Computed values

HSE12s gives the (010) face of Zr₈N₂O (C2/m, No. 12) (7.6 Å thin film) (remark: doubtful: it includes the strain energy of another functional's geometry) a surface energy γ of 2.22 J m-2.

GGA-PBEsol predicts that a nitrogen atom occupying an oxygen lattice site (site 1 of 2) in LuH₂O₂Cl (Pnma, No. 62) (1 in every 16 substituted) (remark: doubtful: the result may have an error that comes from the set-up or the analysis) has a largest local magnetic moment (spin contribution) of 0.243 μB.

PET-MAD-S 1.6 (machine-learned potential) predicts that AgCu₂Sn₄ (R3̄m, No. 166) has a G_VRH of 27.37 GPa, a Young's modulus E in the Hill approximation of 72.80 GPa, an elastic modulus C11 of 103.2 GPa, an elastic modulus C12 of 55.70 GPa, an elastic modulus C13 of 50.20 GPa and an elastic modulus C33 of 125.0 GPa.

HSE predicts that the (110) surface of HfZr3CN3 (P4mm) (4.6 Å film) (remark: doubtful: it includes the strain energy of another functional's geometry) has a surface energy γ of 1.67 J m-2.

LDA predicts that the (101̄1) face of Zr₃O₂ (R3̄c, No. 167) (13.8 Å thin film) has an E_vac − E_F of 3.19 eV.

r²SCAN predicts that Sr₄Ni₂AgAuAl₈ (Cm, No. 8) has a ΔE_f of -0.44 eV/atom.

GGA-PBEsol gives a tellurium atom occupying a bromine lattice site (site 4 of 5) in Y₆NiBr₁₀ (P1̄, No. 2) (1 in every 20 substituted) a substitution energy of 1.74 eV.

HISS predicts that the (112̄0) face of Mo₂C (R3̄m, No. 166) (7.4 Å thin film) has an E_vac − E_F of 4.01 eV. Experimentally, Mo2C (phase not stated) has a work function of 4.74 eV.

B1WC gives CuBC₄N₄ (P4̄3m, No. 215) a calculated largest gap near E_F of 4.767 eV and a calculated HOMO-LUMO energy gap ΔE_HL of 4.767 eV.

r²SCAN predicts that a gallium atom occupying a silicon lattice site in Ba₃Ge₂Si₂ (Immm, No. 71) (1 in every 10 substituted) has an average DOS within approximately ±0.4 eV of the Fermi level of 0.492 states/eV per atom.

r²SCAN gives a neutral Ca vacancy in Ca2Pd2Cu (Immm) (30-atom cell) an average DOS within approximately ±0.4 eV of the Fermi level of 0.340 states/eV per atom.

N12 predicts that a bismuth atom occupying a tin lattice site (site 2 of 3) in Pb₂Sn₃HgS₆ (P1, No. 1) (1 in every 9 substituted) has a calculated HOMO-LUMO energy gap ΔE_HL of 0.000 eV.

r²SCAN predicts that Ir₂Co (C2/m, No. 12) has an average DOS within approximately ±0.2 eV of the Fermi level of 0.961 states/eV per atom, a DOS spin polarization near E_F of -1.64 % and a largest local magnetic moment (spin contribution) of 2.046 μB.

HSE predicts that the (010) face of K₂Li₂ThS₄ (C2/m, No. 12) (6.2 Å thin film) has a calculated band-gap energy of 2.29 eV.

r²SCAN predicts that Ti₅Se₄ (I4/m, No. 87) has a cell volume per atom of 18.2 Å³ per atom.

r²SCAN gives a (101̄0) surface slab of Y₃NiIn₅ (~13 Å thick, indexed on the ordered crystal's axes, outermost In replaced by Ga) an average DOS within approximately ±0.2 eV of the Fermi level of 0.496 states/eV per atom.